PBEsol on HSE06 geometries predicts that a carbon dopant on an oxygen site neighboring a nitrogen dopant on an oxygen site in HfO2 (hafnium oxide) in Pca2_1, #29 (charge 0, spin 1/2, on the O site with 4 Hf at a mean 2.18 Å and the O site with 4 Hf at a mean 2.18 Å, about C1 symmetry, nucleus: O with 3 Hf at 2.04 to 2.15 Å, 2.73 Å from the atom with the most spin) (remark: the electron may be partly the host's own) has an isotropic ¹⁷O hyperfine constant A_iso of -5.88 MHz, an anisotropic part b of the ¹⁷O hyperfine interaction (A∥ = a_iso + 2b) of -4.68 MHz, a nuclear quadrupole coupling constant of ¹⁷O of 1.37 MHz and a net unpaired spin inside the atomic Voronoi polyhedron of 0.035 electrons.